Compound	System	Theory	Remark	Integral adsorption energy per adsorbate at 0.7 nm⁻² (negative if bound) [eV]	Integral adsorption energy per adsorbate at 1.5 nm⁻² (negative if bound) [eV]	Integral adsorption energy per adsorbate at 2.2 nm⁻² (negative if bound) [eV]	Integral adsorption energy per adsorbate at 3.0 nm⁻² (negative if bound) [eV]
adlayer of dmbd on Ru(10-15)	1.35 nm² cell, dmbd: 2,3-dimethylbutadiene	RPBE//rev-vdW-DF2	not checked against measurements	-1.66	-1.51	-0.83	-0.45